{"compound": "BH2 adsorbed on Mo(321) precovered with 3.0 (CH3)3CN per nm²", "system": "1.67 nm² cell", "method": "rev-vdW-DF2", "remark": "the layer rearranges into a lower form than its reference; the search may have missed a lower arrangement of the layer", "shortest bond from adsorbate B to surface Mo [Å]": 2.29, "shortest bond from adsorbate H to surface Mo [Å]": 1.93, "longest B-H bond length within the adsorbate [Å]": 1.31}